Computed values

Crystal & System & Method & Remark & Result \\
\hline
AlH(CH3)2(ads) → AlH(CH3)(ads) + CH3(ads) on Al3Ti(110) (Al termination, Cl precoverage 10.0 nm⁻²) & simulation cell of 1.4 nm² in the surface plane & rev-vdW-DF2 & this method puts whole depositions too far uphill; the surface itself rearranges; an adsorbed state may be short-lived; the layer rearranges into a lower form than its reference; the layer has a lower arrangement that the search missed; may include a further rebuilding of the surface & energy of reaction with all species adsorbed separately 0.97 eV \\
ZnF2 (110) surface & ligand transfer F* + SnCl4 → Cl* + SnFCl3, which hands Cl to a top Zn atom (originally bonded to 5 F), lateral cell area of 1.65 nm² & rev-vdW-DF2//r2SCAN+rVV10 & not checked against measurements; the product has a lower form & energy of reaction between the separated reactants and the separated products 0.56 eV; desorption energy of the gaseous reaction product 1.80 eV \\
HCOOH(a) → HCO(a) + OH(a) on Ru(10-15) precovered with 8.9 × 10¹⁴ CO/cm² & simulation cell of 1.35 nm² in the surface plane & rev-vdW-DF2 & not checked against measurements; the layer rearranges into a higher form than its reference, and a lower one may exist; the search may have missed a lower arrangement of the layer & energy of reaction with all species adsorbed separately -0.31 eV \\
the reaction Al(Me-amd)Cl* → AlCl* + Me-amd* on Al/Cu-terminated θ-CuAl2(101) & Me-amd: N,N'-dimethylacetamidinate & r2SCAN+rVV10//rev-vdW-DF2 & this method puts whole depositions too far uphill & energy of reaction with all species adsorbed separately 0.45 eV \\
(101)-oriented alpha-cristobalite SiO2 with a silanol number of 4.9 OH/nm2 (all single silanols) & reaction O-SiH3* + OH → O-SiH2(OH)* + H (ligand's substitution by a radical; following O-H* + SiH3(NiPr2) → O-SiH3* + HNiPr2; the grafted Si is bonded to one O of the surface), periodic cell with a 1.63 nm² cross section & r2SCAN+rVV10 & not checked against measurements & net energy change from isolated reactants to isolated products -2.02 eV; energy of reaction with all products still adsorbed, relative to the isolated reactants -2.12 eV; ΔE for desorption of the volatile product 0.10 eV \\
Al(N(CH3)2)3F* → Al(N(CH3)2)3* + F* on the Al-terminated D0₂₃ ZrAl3(110) surface & - & r2SCAN+rVV10//rev-vdW-DF2 & this method puts whole depositions too far uphill & energy of reaction with all species adsorbed separately -0.20 eV \\
surface scission of the Al–CH3CH(CH2)CH3 bond, Al(CH3CH(CH2)CH3)* → Al* + CH3CH(CH2)CH3*, on RuAl(110) with mixed Al/Ru termination & - & r2SCAN+rVV10//rev-vdW-DF2 & this method puts whole depositions too far uphill; the slab's lower magnetic state isn't used & energy of reaction with all species adsorbed separately 0.02 eV \\
a-Ta2O5 surface with an areal OH density of 4.7 × 10¹⁴ cm⁻² & reaction O-H* + Hf(NEtMe)4 → O-Hf(NEtMe)3* + HNEtMe (first ligand exchange), periodic cell with a 1.27 nm² cross section & rev-vdW-DF2//r2SCAN+rVV10 & not checked against measurements; one patch of a glass that a learned potential made & net energy change from isolated reactants to isolated products -2.03 eV; overall reaction energy at the most favourable site found (isolated reactants → isolated products) -2.19 eV; energy of reaction with all products still adsorbed, relative to the isolated reactants -2.77 eV; ΔE for desorption of the volatile product 0.73 eV \\
splitting of CH3C(CH3)NCCH2* into CH3CCH3* and CH2CN* on the (010) face of NiSi terminated by nickel and silicon (b the shortest axis, c the longest) & - & rev-vdW-DF2 & not checked against measurements & energy of reaction with all species adsorbed separately -0.22 eV \\
the reaction SiH3CH3* → SiH2CH3* + H* on Si-terminated TaSi2(10-12) precovered with 7.9 CH3 per nm² & 1.53 nm² cell & RPBE//rev-vdW-DF2 & not checked against measurements; the surface itself rearranges; the layer rearranges into a lower form than its reference; an adsorbed state may be short-lived; the layer rearranges into a higher form than its reference, and a lower one may exist; the layer has a lower arrangement that the search missed & energy of reaction with all species adsorbed separately -0.27 eV \\
W(CH3)(CH)* → W(CH3)* + CH* on W(110) & - & RPBE//rev-vdW-DF2 & this method puts whole depositions too far uphill & energy of reaction with all species adsorbed separately -0.18 eV \\
reaction Al(iPr-amd)(CH3)* → Al(iPr-amd)* + CH3* on Al-terminated Ni2Al3(10-11) & iPr-amd: N,N'-diisopropylacetamidinate & RPBE//rev-vdW-DF2 & this method puts whole depositions too far uphill & energy of reaction with all species adsorbed separately 0.30 eV \\